Ru3Ga (space group P6_3/mmc); MS-B86bl (remark: doubtful: the average over energy may be far from the value at the Fermi level itself, and can even change the other way); density of states within about 0.4 eV of the Fermi energy 1.286 states/eV per atom
HfMoN (space group P3m1), neutral Hf vacancy, 27-atom cell; DFT (LDA); density of states within about 0.4 eV of the Fermi energy 0.492 states/eV per atom
Ir2AuZn4 (space group Cmmm), neutral Ir vacancy, 28-atom cell; DFT (r2SCAN); density of states within about 0.4 eV of the Fermi energy 0.275 states/eV per atom
InAl3N3As (space group Pm); mTASK; density of states within about 0.4 eV of the Fermi energy 0.026 states/eV per atom
Ag2GeSbS4 (space group Pmn2_1), selenium substitutional on sulfur (site 2 of 3), 1 out of 16; HISS (remark: doubtful: the cells may differ in a second way, such as a distortion that only some of them made, so their differences needn't come from the stated change); density of states within about 0.4 eV of the Fermi energy 0.098 states/eV per atom
Ta2NbCr5N4 (space group P4mm), neutral nitrogen vacancy (next to 5 Cr and 1 Ta), periodic cell with 48 atoms; DFT (PBEsol) (remark: doubtful); density of states within about 0.4 eV of the Fermi energy 0.469 states/eV per atom; spin polarization P close to the Fermi level 5.12 %; M_tot per cell 6.217 μB; largest on-site spin moment 1.818 μB
TiV2MoSi2 (space group Pm); DFT (r2SCAN); density of states within about 0.4 eV of the Fermi energy 0.674 states/eV per atom; G_VRH 47.21 GPa; Young's modulus E in the Hill approximation 130.6 GPa; Poisson's ratio (Hill) 0.383; speed of sound (longitudinal, polycrystalline) 6.422 km s⁻¹; transverse elastic wave velocity in the polycrystal 2.799 km s⁻¹
MgAgAs-type ErAuSn; PBEsol+SOC; density of states within about 0.4 eV of the Fermi energy 1.993 states/eV per atom; largest on-site spin moment 2.422 μB; max. abs. orbital moment on a single atom 3.337 μB
Nb4MoNi (space group P4/mmm); rVV10; density of states within about 0.4 eV of the Fermi energy 1.022 states/eV per atom
HgRhF6 (space group R-3), neutral Hg interstitial, 32-atom cell; DFT (PBEsol); density of states within about 0.4 eV of the Fermi energy 0.628 states/eV per atom; spin polarization P close to the Fermi level -30.11 %; M_tot per cell 1.994 μB; largest on-site spin moment 0.334 μB
MgSc2Au4In (space group R-3m), neutral In-on-Au antisite (next to 6 Au, 1 In, 3 Mg and 4 Sc), 32-atom cell; r2SCAN+SOC; density of states within about 0.4 eV of the Fermi energy 0.427 states/eV per atom
YPd5Te (space group P4/mmm); hybrid DFT (HSE06); density of states within about 0.4 eV of the Fermi energy 0.270 states/eV per atom
TaSi2 (space group P3_212), yttrium substitutional on tantalum, 1 out of 9; DFT (PBEsol); density of states within about 0.4 eV of the Fermi energy 0.273 states/eV per atom
Sr2IrAuIn4 (space group Amm2), neutral indium vacancy (12-fold site), periodic cell with 32 atoms; vdW-DF-cx; density of states within about 0.4 eV of the Fermi energy 0.510 states/eV per atom
Au2Ag7Ga2 (space group C2/m); OFR2; density of states within about 0.4 eV of the Fermi energy 0.267 states/eV per atom
NiAs-type AlAs (space group P63/mmc), Se substituting for Al, 1 in 18; DFT (LDA); density of states within about 0.4 eV of the Fermi energy 0.243 states/eV per atom